[r2SCAN meta-GGA] La2MgAl3 [P63/mmc]: plasma frequency = 3.00 eV, rms Fermi velocity = 4.18 ×10⁵ m/s, resistivity times mean free path = 24.5 ×10⁻¹⁶ Ω m², lowest plasma frequency = 2.89 eV, highest plasma frequency = 3.21 eV, resistivity times mean free path along best axis = 20.1 ×10⁻¹⁶ Ω m²
[r2SCAN meta-GGA] tetragonal MgIn2Sn [P4mm, No. 99]: plasma frequency = 8.26 eV, rms Fermi velocity = 12.4 ×10⁵ m/s, resistivity times mean free path = 9.55 ×10⁻¹⁶ Ω m², lowest plasma frequency = 7.84 eV, highest plasma frequency = 8.45 eV, resistivity times mean free path along best axis = 9.17 ×10⁻¹⁶ Ω m²
[r2SCAN meta-GGA] tetragonal Ba4Zn [I4/mmm, No. 139]: plasma frequency = 1.70 eV, rms Fermi velocity = 2.44 ×10⁵ m/s, resistivity times mean free path = 45.4 ×10⁻¹⁶ Ω m², lowest plasma frequency = 1.30 eV, highest plasma frequency = 1.87 eV, resistivity times mean free path along best axis = 38.9 ×10⁻¹⁶ Ω m²
[r2SCAN meta-GGA] cubic TiNbCrIr [F-43m, No. 216]: plasma frequency = 3.37 eV, rms Fermi velocity = 4.82 ×10⁵ m/s, resistivity times mean free path = 22.6 ×10⁻¹⁶ Ω m²